Crystal; Symmetry; Case; Functional; Remark; Result
monoclinic yttrium zinc silicide Y₂Zn₅Si; P2₁/m; neutral Oᵢ center, 32-atom cell, from the pure elements; r2SCAN meta-GGA; -; energy of formation -3.5 eV
Ca3ZnAl3Sn2; P31m; Ge substituting for Sn, 1 in 12; DFT-LDA; -; density of states within about 0.4 eV of the Fermi energy 0.352 states/eV per atom
monoclinic Pd-Au-Cu compound Pd₃Au₄Cu; C2/m; -; DFT-LDA; doubtful: it includes the strain energy of another functional's geometry; enthalpy of formation 0.0 eV per atom
Cs2PbCl2At2; I4/mmm; neutral Cl vacancy, 35-atom cell; DD-RSH-CAM; -; "calculated E_gap (HOMO-LUMO) 1.756 eV; cell spin magnetic moment 1 Bohr magnetons; largest atomic spin magnetic moment 0.141 Bohr magnetons"
SrCaY4S8; R3m; neutral S interstitial, 28-atom cell; B1WC; -; "calculated widest gap in the density of states around EF 3.113 eV; calculated E_gap (HOMO-LUMO) 3.113 eV"
trigonal Mg-La-Al compound MgLa₃Al₂; P3̄m1; Sr_La center (next to 4 Al and 4 Mg), 1 in 18; OFR2; doubtful: it includes the strain energy of another functional's geometry; energy of substitution 0.5 eV
K4In4AsP3; P1; -; DFT (PBEsol); doubtful: it relaxed to a cell whose proportions differ from the given one's by over 8%; cell volume per atom 29 Å³/atom
LaY2Ir7Cu2; C2/m; -; r2SCAN meta-GGA; -; density of states within about 0.4 eV of the Fermi energy 0.675 states/eV per atom
monoclinic SnAt₂; C2/m; -; DFT-LDA; -; cell volume per atom 41 Å³/atom
Ru-Pt-Ni-Al compound RuPtNi₂Al₂; -; film, in (110) orientation,, about 8 Å thick, with Cu for the outermost Al; DFT (PBEsol); -; "average nearest-neighbor distance ⟨dNN⟩ 2.434 Å; vertical distance between the top and bottom atoms 5.935 Å; nearest-neighbour separation between a substitutional atom and the host film 2.420 Å"
ScAgCuIn; F-43m; (110) surface, 6.9 Å film; HSE06 hybrid DFT; -; WF 4.2 eV
rhombohedral Sr-Ni-Cu compound Sr₂NiCu; R3m; neutral V_Ni center, 28-atom cell; DFT (PBEsol); -; density of states within about 0.4 eV of the Fermi energy 0.692 states/eV per atom